LiGaO$_{2}$ (lithium gallium oxide) (No. 166)
functional: r²SCAN
calculated minimum direct band gap: 3.507 eV
lab value: LiGaO2 (Pna21): band gap = 5.2 eV

ordered SnS$_{0.5}$Se$_{1.5}$ (No. 12), C2/m atomic arrangement with 46% mixed pairs
functional: DFT-LDA
remark: doubtful: it includes the strain energy of another functional's geometry
formation enthalpy: -0.2 eV/atom

LaY3Ag4O4 (I4mm), +1% biaxial strain in the (100) plane
functional: MACE-MPA-0 (machine-learned potential)
elastic strain energy: 1.775 meV per atom
average of the two in-plane principal stresses (tension taken as positive): 1.434 GPa

Ta$_{6}$Al$_{7}$ intermetallic (No. 166), uniaxially strained by -2% along [11-20]
functional: r²SCAN
volume: 16 Å3/atom

HgInAsSe (No. 160)
functional: PET-OMat-S (machine-learned potential)
single-crystal elastic constant C44: 17.44 GPa
ν$_{VRH}$: 0.306
longitudinal acoustic velocity (polycrystalline average): 3.283 km/s
polycrystalline shear wave velocity: 1.737 km/s
elastic Debye temperature θ$_{D}$: 185.5 K

SrNiSO6 (P312)
functional: r²SCAN
directionally averaged hole effective mass (harmonic mean): 2.553 m0

MnZnGa$_{4}$O$_{8}$ (manganese zinc gallium oxide) (No. 216), +2% biaxial strain parallel to (111), zero out-of-plane strain
functional: HSE
calculated band gap E$_{g}$: 2.6 eV

IrCu$_{4}$Ag$_{4}$ intermetallic (No. 139)
functional: SOGGA11
remark: doubtful: it includes the strain energy of another functional's geometry
formation enthalpy: 0.2 eV/atom

Ti2ZrMoTe8 (P2/m)
functional: PBEsol+DMFT
largest long-lived d-shell local moment in the paramagnetic state: 1.190 μ_B
largest instantaneous d-shell magnetic moment: 2.174 μ_B
quasiparticle mass enhancement: 1.674

V3Mn5Co3Zn (P3m1)
functional: SevenNet-l3i5 (machine-learned potential)
G$_{Hill}$: 69.68 GPa
polycrystalline Young's modulus (Hill): 186.6 GPa
single-crystal elastic constant C11: 298.4 GPa
single-crystal elastic constant C12: 129.7 GPa
single-crystal elastic constant C13: 144.9 GPa
single-crystal elastic constant C33: 303.8 GPa

Nb$_{4}$Pd$_{3}$ intermetallic (No. 191)
functional: GGA-PBEsol
volume: 16 Å3/atom

InSbF$_{6}$ (No. 12), uniaxially strained by -3% along [100]
functional: HSE
calculated minimum direct band gap: 4.808 eV
directionally averaged hole effective mass (harmonic mean): 1.086 m0
elastic strain energy: 1.597 meV per atom
axial stress under uniaxial loading (tensile positive): -0.558 GPa